First-principles data

DFT-HSE06 predicts that monoclinic ScInLa2Se6 [Pm] (remark: doubtful: the cell and its end members may not have kept one structure) has a mixing energy relative to ScLaSe3 and InLaSe3 in the P21/m structure of 27.09 meV/atom.